Calculated properties

| Formula | Symmetry | System | Method | Remark | Result |
|---|---|---|---|---|---|
| Si | - | indium at a substitutional site adjacent to sulfur at a substitutional site, charge 0, spin 1/2, about C3v symmetry, nucleus: Si with 4 Si at 2.35 to 2.37 Å, 3.76 Å from the atom with the most spin, mean of 6 alike | r2SCAN on HSE06 geometries | probably depends on the cell's size | integrated spin magnetization in the atom's Voronoi volume 0.014 electrons |
| Ge(001)-(2×1), bare except at the reaction site | - | reaction Si2H5* → SiH2* + SiH3* (decomposition of an adsorbed fragment; the group's SiH3 moves to a surface Ge atom that is bonded to its site, and its Si atom bonds to a surface Ge atom that is bonded to its site) at neighbouring atoms of two dimers in one row (Ge-Si2H5 and Ge-H), in-plane supercell area 2.56 nm² | transition-state theory on RPBE//r2SCAN+rVV10 | r2SCAN+rVV10 missed its lab check on barriers; a state with two lone dangling bonds may have a lower, spin-polarized form | base-10 logarithm of the barrier-crossing rate constant in s⁻¹ at 300 °C 7.3; base-10 logarithm of the barrier-crossing rate constant in s⁻¹ at 400 °C 8.1; base-10 logarithm of the barrier-crossing rate constant in s⁻¹ at 500 °C 8.8 |
| carbon substituting for silicon with added hydrogen close to the interface between HfO2 and Si(001) | - | 3.2 Å beneath the top (001) surface of Si in contact with HfO2, interface 1 | HSE06 | one site in one model; not checked against measurements | binding energy with respect to the hydrogen interstitial 7.9 Å deep in the silicon (positive when bound) for a Fermi level at the silicon conduction band edge 1.38 eV |
| amorphous In-Zn oxide (In:Zn = 5:1) | - | O atom (bonded to 4 In; to 3 In without the defect; 2.78 Å from the defect) at an O vacancy (charge +2; the missing O was bonded to 4 In; nearest metals In at 2.4 Å, In at 2.4 Å, In at 2.6 Å, In at 2.7 Å and In at 3.6 Å) | r2SCAN | not checked against measurements; a learned potential made the glass; without the cell's charged background, about 0.2 eV higher per unit of positive charge; with the core hole its sign may differ | initial-state oxygen 1s core-electron binding energy minus its mean value in the film without defects 0.56 eV; initial-state O 1s core-level binding energy shift relative to the same atom in the defect-free structure 0.58 eV |
| reaction Rh(hfac)(CO)2* → Rh(hfac)(CO)* + CO* on Rh(111) precovered with 5.7 CO per nm² | - | 1.57 nm² cell, hfac: hexafluoroacetylacetonate | RPBE//rev-vdW-DF2 | the reactant is unbound in this method, so this means little; the top lies below the separated reactants or products | activation energy (E_a) relative to the adsorbed reactant state -0.04 eV |
| AlN(0001) covered with H | - | neutral P atom on N's site, H on three of every four top atoms, 1.00 nm² cell | HSE06-D3(BJ)//r2SCAN+rVV10 | its k-points omit Γ, so the gap may be too wide | theoretical gap of the thin slab with its surface states (with P in the fourth atomic layer) 4.46 eV; highest occupied level of the slab (with P in the fourth atomic layer, relative to vacuum) -8.53 eV; lowest unoccupied level of the slab (with P in the fourth atomic layer, relative to vacuum) -4.06 eV |
| adsorbate-free Pd(111) | - | Ga atom (in C2H5Ga; bonded to C, and to 3 Pd of the surface) of reacted GaEt3 (split into C2H5Ga (on Pd) and 2 × C2H5 (on Pd)), θ = 0.95 nm⁻² | RPBE ΔSCF on r2SCAN+rVV10 geometries | its lab check passed, but had no case like this; its calibration, in a metal, may not carry over; other products may be lower | Ga 2p3/2 core-level binding energy relative to E_F (calibrated against one experimental peak) 1116.22 eV |
| hexagonal Co | P63/mmc, hexagonal | strained along the (11-20) plane normal, no lateral cell relaxation | PBEsol | past the first instability in PBEsol | interatomic distance for the most elongated Co–Co neighbor pair under 30% tensile strain 3.194 Å; interatomic distance for the most elongated Co–Co neighbor pair under 33% tensile strain 3.268 Å; interatomic distance for the most elongated Co–Co neighbor pair under 36% tensile strain 3.342 Å; interatomic distance for the most elongated Co–Co neighbor pair under 39% tensile strain 3.416 Å; interatomic distance for the most elongated Co–Co neighbor pair under 42% tensile strain 3.489 Å; interatomic distance for the most elongated Co–Co neighbor pair under 45% tensile strain 3.563 Å |
| amorphous mixed oxide of indium, gallium and zinc in the atomic proportions 1:3:6 | - | Zn atom (bonded to 4 O; 3.15 Å from the defect) at an O vacancy (charge 0; the missing O was bonded to 4 Zn; nearest metals Zn at 1.6 Å, Zn at 1.8 Å, Zn at 1.8 Å, Zn at 2.9 Å and Zn at 3.1 Å) | HSE06 on r2SCAN geometries | such values missed their lab check; a learned potential made the glass | QCC C_Q for Zn-67 18.7 MHz |
| clean monoclinic HfO2(-111) surface | - | ligand transfer O* + TaF5 → O-TaF4* + F*, which hands F to a top Hf atom (originally bonded to 6 O), 1.31 nm² slab cell | RPBE//r2SCAN+rVV10 | not checked against measurements; the ligand ends on another atom | minimum ΔE_rxn over the sites sampled (separated reactants → product) -1.34 eV |
| SiH2I2* → SiHI2* + H* on TaSi2(10-12), Si-terminated, 7.9 CH3 nm⁻² precoverage | - | slab cell with a surface area of 1.53 nm² | rev-vdW-DF2 | the layer has a lower arrangement that the search missed; the surface itself rearranges; the saddle is mainly another motion than the bond's breaking | TS Si···H distance (bond cleavage) 1.59 Å; magnitude of the imaginary frequency at the transition state in the rigid-slab approximation 146 cm-1; net atomic Bader charges summed over the adsorbate in the transition state -0.18 e; ΔE_ZPE‡ for the forward reaction -0.07 eV |
| H2O2-induced oxidation in water of the Ge–Si linkage in a Ge(OH)F2–SiH3 cluster representing SiGe | - | multistep oxidation in 1 M etchant with 3 extra explicit solvent waters | ωB97M-V/SMD//B3LYP-D4 | this method missed its lab check; no saddle was found, so a constrained structure stands in for it | Gibbs energy of the first transition state relative to the separated reactants (Si-O forms, Ge-Si breaks and H transfer, 25 °C) 34.8 kJ/mol |